Calculated properties

## CuPdLi (space group P4mm), (001) facet, sites: 1
RPA, on RPBE's structures results
remark: relaxed again to a volume 8% larger than its try's
ΔE_ads of OH at the RPA level: -1.24 eV

## MoAl2 (space group Cmcm), (010) surface, sites: 1
RPA, on RPBE's structures results
ΔE_ads of OH at the RPA level: -0.36 eV

## BiPbPt (space group P2/m), (110) facet
RPA, on RPBE's structures results
ΔE_ads of OH at the RPA level: 0.08 eV
oxygen adsorption energy in the random phase approximation: 0.84 eV
ΔE_O* − ΔE_OH* at the RPA level: 0.76 eV

## Au4Pd7Y (space group P-1), (001) facet
RPA, on RPBE's structures results
ΔE_ads of OH at the RPA level: 0.82 eV

## lautite (CuAsS), (100) facet, sites: 1
RPA, on RPBE's structures results
ΔE_ads of OH at the RPA level: 1.06 eV
ΔE_ads of OOH at the RPA level: 4.33 eV
RPA adsorption energy of OH relative to that of OOH: -3.27 eV

## Mo3Se4 (space group R-3), (10-11) surface, sites: 1
RPA, on RPBE's structures results
ΔE_ads of OH at the RPA level: 0.15 eV

## Ag7Na6 (space group R-3m), (0001) facet
RPA, on RPBE's structures results
remark: relaxed again to a volume 10% larger than its try's
ΔE_ads of OH at the RPA level: -1.05 eV

## InHgAg6 (space group Amm2), (100) facet
RPA, on RPBE's structures results
remark: relaxed again into space group P-6m2, with a volume 8% larger than its try's
ΔE_ads of OH at the RPA level: 0.33 eV

## Pd3LiSi2 (space group Imm2), (011) facet
RPA, on RPBE's structures results
ΔE_ads of OH at the RPA level: -1.35 eV
oxygen adsorption energy in the random phase approximation: -0.41 eV
ΔE_O* − ΔE_OH* at the RPA level: 0.94 eV

## IrTe2 (space group P-3m1), (0001) surface
RPA, on RPBE's structures results
ΔE_ads of OH at the RPA level: 0.80 eV

## NiLa (space group Cmcm), (010) facet
RPA, on RPBE's structures results
ΔE_ads of OH at the RPA level: -1.90 eV

## Sn2Rh (space group I4/mcm), (110) facet, sites: 1
RPA, on RPBE's structures results
ΔE_ads of OH at the RPA level: 0.25 eV

## MoNb2Ti3B4 (space group Amm2), (100) facet, sites: 1
RPA, on RPBE's structures results
ΔE_ads of OH at the RPA level: -2.56 eV

## Zr2HfGe2 (space group P4/mbm), (001) facet, sites: 1
RPA, on RPBE's structures results
ΔE_ads of OH at the RPA level: -2.65 eV

## Ag3TeS (space group P-1), (010) facet
RPA, on RPBE's structures results
remark: relaxed again into space group C2/m, with a volume 30% larger than its try's
ΔE_ads of OH at the RPA level: 1.69 eV

## BiPd2Te (space group P-6m2), (10-10) facet
RPA, on RPBE's structures results
ΔE_ads of OH at the RPA level: 0.87 eV